First-principles data

At the r2SCAN meta-GGA level, intermetallic ThNi₂In₂ [P2₁/m] shows a bulk modulus B0 of 105 GPa. According to r2SCAN meta-GGA, Ca₂Ba₂As₂O [I4/mmm] has a bulk modulus B0 of 49 GPa. According to r2SCAN meta-GGA, intermetallic NbRuBe₄ [F4̄3m] has a bulk modulus B0 of 197 GPa. At the r²SCAN+rVV10 level, erbium niobium nitride (ErNbN₂) [P6₃/mmc] shows a bulk modulus B0 of 262 GPa. When GaP (F-43m) is measured, the bulk modulus is 89.3 GPa. At the r2SCAN meta-GGA level, zinc-blende GaP [F-43m] shows a bulk modulus B0 of 88 GPa. At the r2SCAN meta-GGA level, Pd₂P₂O₇ [C2/c] shows a bulk modulus B0 of 62 GPa. At the DFT (PBEsol) level, strontium cadmium arsenide (Sr₂CdAs₂) [Cmc2₁] shows a bulk modulus B0 of 43 GPa. At the r²SCAN+rVV10 level, orthorhombic BaGe₂ shows a bulk modulus B0 of 34 GPa. As measured, CuGe2P3 (E1, F-43m) has a bulk modulus of 86.7 GPa. At the r2SCAN meta-GGA level, CuGe₂P₃ [Cc] shows a bulk modulus B0 of 90 GPa. According to r2SCAN meta-GGA, cesium lithium zinc oxide (CsLiZn₃O₄) [Cm] has a bulk modulus B0 of 91 GPa. According to r2SCAN meta-GGA, iron cobalt germanide (Fe₈Co₂Ge) [C2/m] has a bulk modulus B0 of 178 GPa. At the r2SCAN meta-GGA level, GaCdSbTe [R3m] shows a bulk modulus B0 of 45 GPa. At the r2SCAN meta-GGA level, ZrNb2C3 [Immm] shows a bulk modulus B0 of 284 GPa. According to DFT (PBEsol), CuAuSn [I4/mmm] has a bulk modulus B0 of 110 GPa. According to r2SCAN meta-GGA, yttrium iridium germanide (Y₂IrGe₂) [C2/m] has a bulk modulus B0 of 106 GPa. At the r2SCAN meta-GGA level, Ti3TaGa2N2 [P3m1] shows a bulk modulus B0 of 186 GPa. According to r2SCAN meta-GGA, intermetallic VNi₁₅Al₄ [P4/mmm] has a bulk modulus B0 of 210 GPa. At the r²SCAN+rVV10 level, CuP₄S₃Br [P1̄] shows a bulk modulus B0 of 16 GPa. According to r2SCAN meta-GGA, intermetallic Mn₃Zn₅ [Cmmm] has a bulk modulus B0 of 91 GPa. At the r2SCAN meta-GGA level, ZnCu₂Se₂S [Cmc2₁] shows a bulk modulus B0 of 75 GPa. According to r2SCAN meta-GGA, titanium tantalum carbide (TiTa₂C₃) [P3̄m1] has a bulk modulus B0 of 310 GPa. According to r²SCAN+U, chromium vanadium oxide (CrVO₃) [R3c] has a bulk modulus B0 of 229 GPa. As measured, WBaO4 (I41/a) has a bulk modulus of 57 GPa. According to r2SCAN meta-GGA, scheelite-type WBaO₄ [I4₁/a] has a bulk modulus B0 of 63 GPa. According to r²SCAN+rVV10, rubidium lead sulfide (Rb₂Pb₂S₃) [I2₁3] has a bulk modulus B0 of 12 GPa.